{"compound": "YAu5", "space_group": "F-43m", "method": "r2SCAN", "K0 [GPa]": 132}
{"compound": "La₃ZnN", "space_group": "#62", "method": "r²SCAN+rVV10", "K0 [GPa]": 66}
{"compound": "Pd₃Te₂", "space_group": "#155", "method": "r2SCAN", "K0 [GPa]": 86}
{"compound": "Ca2AgSi2", "space_group": "C2/m", "method": "r2SCAN", "K0 [GPa]": 59}
{"compound": "AuRh₂Se₄", "space_group": "#227", "method": "r2SCAN", "K0 [GPa]": 103}
{"compound": "C12H12O2", "space_group": "P21/c", "method": "r²SCAN+rVV10", "K0 [GPa]": 13}
{"compound": "CsBe2(HPO4)(PO4)", "space_group": "P-1", "method": "r2SCAN", "K0 [GPa]": 56}
{"compound": "TiAl3-type VPt₃", "method": "r2SCAN", "K0 [GPa]": 257}
{"compound": "NiCu3", "space_group": "P4/mmm", "method": "r2SCAN", "K0 [GPa]": 180}
{"compound": "BaAu₃Ga", "space_group": "#107", "method": "r2SCAN", "K0 [GPa]": 70}
{"compound": "Zr3CrAl3Ge2", "space_group": "P-62m", "method": "r2SCAN", "K0 [GPa]": 123}
{"compound": "CoAu₅", "space_group": "#123", "method": "r2SCAN", "K0 [GPa]": 152}
{"compound": "YPd", "space_group": "#63", "method": "r2SCAN", "K0 [GPa]": 89}
{"compound": "CaTa₄O₈", "space_group": "#8", "method": "r2SCAN", "K0 [GPa]": 196}
{"compound": "Ca₂GaSnN", "space_group": "#11", "method": "r2SCAN", "K0 [GPa]": 53}
{"compound": "Ir5Ge7", "space_group": "I4mm", "method": "r2SCAN", "K0 [GPa]": 188}